SnHg2GeAs4 (space group I-4) was studied in HSE, where its computed energy band gap equals 0.0 eV.